Compound, Space group, System, Theory, Result
NbSeTe, "Cm, #8", "neutral Se(Te) (site 1 of 3), 27-atom cell", DFT-PBE, density of states within about 0.4 eV of the Fermi level 0.426 states/eV per atom
Li3Zr2Ir3B, "R3m, #160", "C(B), 1 in 4", DFT-PBE, density of states within about 0.4 eV of the Fermi level 0.469 states/eV per atom
Zr3VN4, Cmmm, -, DFT-PBEsol, density of states within about 0.4 eV of the Fermi level 0.414 states/eV per atom; spin polarisation near the Fermi level 8.42 %; largest spin moment on one atom 0.896 μB
Ru2Al3, "I4/mmm, #139", "neutral Al(Ru), 25-atom cell", LAK, density of states within about 0.4 eV of the Fermi level 0.279 states/eV per atom